Q: What does r2SCAN-D4//ωB97X-D3(BJ) give for the product complex of the gas-phase ligand exchange Co(tmeda)Cl2 + Al(C2H5)3 → Co(tmeda)(C2H5)Cl + Al(C2H5)2Cl (quartet; tmeda: tetramethylethylenediamine) (remark: not checked against measurements)?
A: The enthalpy relative to the separated reactants at 298 K is -103.2 kJ/mol.

Task: estimate the r2SCAN-D4//ωB97X-D3(BJ) result for the product complex of the gas-phase protolysis Hf(N(CH3)2)4 + (CH3)3CNH2 → Hf((CH3)3CNH)(N(CH3)2)3 + HN(CH3)2 (calculated as a singlet) (remark: not checked against measurements).
Answer: enthalpy relative to the separated reactants at 298 K -59.3 kJ/mol

Q: What does ωB97M-V//ωB97X-D3(BJ) give for the RC for the gas-phase protolysis Zr(N(CH3)2)4 + N2H4 → Zr(N(CH3)2)3(NH2NH) + HN(CH3)2 (calculated as a singlet) (remark: not checked against measurements)?
A: The enthalpy relative to the separated reactants at 298 K is -55.1 kJ/mol.

Task: estimate the r2SCAN-D4//ωB97X-D3(BJ) result for the product complex of the gas-phase protolysis Ni(CH2CHCH2)Cp + HBr → NiCpBr + CH3CHCH2 (calculated as a singlet) (remark: not checked against measurements).
Answer: enthalpy relative to the separated reactants at 298 K -114.9 kJ/mol

Task: estimate the PW6B95-D3(BJ)//ωB97X-D3(BJ) result for the product complex of the gas-phase ligand exchange RhCl3 + In(CH3)3 → Rh(CH3)Cl2 + In(CH3)2Cl (singlet) (remark: not checked against measurements; a ground state's spin is unsure).
Answer: enthalpy relative to the separated reactants at 298 K -308.4 kJ/mol

Task: estimate the PW6B95-D3(BJ)//ωB97X-D3(BJ) result for the reactant complex of the gas-phase oxidative addition Ru(Me-amd)2(CO) + N2H4 → Ru(Me-amd)2(NH2)2(CO) (singlet; Me-amd: N,N'-dimethylacetamidinate) (remark: not checked against measurements).
Answer: enthalpy relative to the separated reactants at 298 K -108.5 kJ/mol

Q: What does PW6B95-D3(BJ)//ωB97X-D3(BJ) give for the prereaction complex for gas-phase formation of Nb(NH2)2F3 and HF from Nb(NH2)F4 and NH3 by protonolysis (calculated as a singlet) (remark: not checked against measurements)?
A: The enthalpy relative to the separated reactants at 298 K is -82.9 kJ/mol.

Task: estimate the ωB97M-V//ωB97X-D3(BJ) result for the product complex of the gas-phase silylation Ru(Me-amd)2(CO)2 + SiH2Cl2 → Ru(Me-amd)(SiHCl2)(CO)2 + HMe-amd (singlet; HMe-amd: N,N'-dimethylacetamidine, Me-amd: N,N'-dimethylacetamidinate) (remark: not checked against measurements).
Answer: enthalpy relative to the separated reactants at 298 K -144.1 kJ/mol

Q: What does r2SCAN-D4//ωB97X-D3(BJ) give for the reactant complex of the gas-phase abstraction Ru(cymene)(chd) + CH3 → Ru(cyclo[C(CH(CH3)2)CHCHC(CH2)CHCH])(chd) + CH4 (doublet; chd: 1,3-cyclohexadiene, cymene: p-cymene) (remark: not checked against measurements)?
A: The enthalpy relative to the separated reactants at 298 K is -3.5 kJ/mol.

Task: estimate the r2SCAN-D4//ωB97X-D3(BJ) result for the product complex of the gas-phase protolysis Ir(EtCp)(CO)2 + HI → IrI(CO)2 + EtCpH (singlet; EtCpH: 1-ethylcyclopentadiene) (remark: not checked against measurements).
Answer: enthalpy relative to the separated reactants at 298 K -53.7 kJ/mol

Q: What does r2SCAN-D4//ωB97X-D3(BJ) give for the gas-phase Al(N(CH3)2)3···Cl reactant complex of the abstraction giving Al(CH3NCH2)(N(CH3)2)2 + HCl (spin multiplicity 2) (remark: not checked against measurements)?
A: The enthalpy relative to the separated reactants at 298 K is -308.6 kJ/mol.

Task: estimate the r2SCAN-D4//ωB97X-D3(BJ) result for the reactant complex of the gas-phase protolysis Cu(P(CH3)3)(acac) + HCl → Cu(P(CH3)3)Cl + Hacac (singlet; Hacac: acetylacetone (enol), acac: acetylacetonate) (remark: not checked against measurements).
Answer: enthalpy relative to the separated reactants at 298 K -62.3 kJ/mol